Calculated properties

Task: estimate the HISS result for FePd4Au [Pmmm, no. 47].
Answer: computed band gap 0.00 eV

Task: estimate the PET-MAD-S 1.6 (machine-learned potential) result for Zr2PdN [P6_3/mmc, no. 194].
Answer: single-crystal elastic constant C44 39.43 GPa, Hill-averaged Poisson ratio 0.345, polycrystalline longitudinal elastic wave velocity vl 5.294 km s⁻¹, isotropic aggregate VS 2.576 km s⁻¹ and Debye temperature (elastic) 343.4 K

Q: What does GGA-PBEsol give for K2NiF4-type Rb2ZnF4 [I4/mmm, no. 139]?
A: The lowest ω_opt(Γ) (< 0 if imaginary) is 75.34 cm^-1, the directionally averaged lattice thermal conductivity κL at 300 K is 1.853 W/(m·K), the κL perpendicular to c at 300 K is 1.976 W/(m·K), the κL,c(300 K) is 1.608 W/(m·K) and the isotropic average of the lattice thermal conductivity tensor at 300 K in the absence of isotopic disorder is 1.856 W/(m·K).

Task: estimate the rVV10 result for Li2TeI3Br3 [Cm, no. 8].
Answer: bulk modulus B0 15 GPa

Q: What does PET-OMAD-S (machine-learned potential) give for CsTlY2Se4 [P-6m2, no. 187] (remark: without LO-TO splitting)?
A: The maximum zone-center phonon frequency (no LO-TO splitting) is 227 cm^-1.

Task: estimate the r²SCAN result for ZrAgCu4 [F-43m, no. 216].
Answer: lowest ω_opt(Γ) (< 0 if imaginary) 118.5 cm^-1

Task: estimate the DFT-LDA result for Ag2TeBr6 [R-3, no. 148].
Answer: bulk modulus B0 24 GPa

Task: estimate the r2SCAN+D3(BJ) result for SrZnPtO4 [P2/m].
Answer: CBM effective mass 1.19 m_e

Task: estimate the PET-OMat-S+D3(BJ) (machine-learned potential) result for Sr2H4SeS3 [Cm, no. 8] (-3% uniaxial deformation along [001]) (remark: without LO-TO splitting).
Answer: maximum zone-center phonon frequency (no LO-TO splitting) 2615 cm^-1

Q: What does GGA-PBEsol give for ZrHfZn4 [F-43m, no. 216] (remark: without LO-TO splitting)?
A: The maximum zone-center phonon frequency (no LO-TO splitting) is 282 cm^-1.

Task: estimate the HSE result for Ca2AuAg [P4/mmm].
Answer: mean density of states in a window of roughly ±0.2 eV centred on EF 0.586 states/eV per atom and ⟨vF⟩ 7.370 10⁵ m/s

Task: estimate the GGA-PBEsol result for YRuSi [P4/nmm, no. 129] (remark: without LO-TO splitting).
Answer: maximum zone-center phonon frequency (no LO-TO splitting) 357 cm^-1

Q: What does BEEF-vdW give for Rb2AlF6 [P-3m1, no. 164]?
A: The formation energy per atom is -2.99 eV/atom.

Task: estimate the DFT-LDA result for CaScNi2Ga2 [P-3m1].
Answer: lowest ω_opt(Γ) (< 0 if imaginary) 98.91 cm^-1

Task: estimate the SCAN+rVV10 result for CaLaSe2 [P4/mmm, no. 123].
Answer: volume 27.2 Å³/atom

Q: What does rVV10 give for Zn6Te5S [Cm, no. 8]?
A: The hole effective mass (harmonic mean over directions) is 0.406 m_e, the arithmetic mean of the Voigt and Reuss shear moduli is 14.28 GPa, the Young's modulus (Voigt–Reuss–Hill average) is 36.29 GPa, the highest Γ-point phonon frequency of the simulation cell is 256.1 cm^-1, the enthalpy of mixing ΔH_mix from the R-3m end members ZnTe and ZnS is 14.47 meV/atom and the Hill-averaged Poisson ratio is 0.271.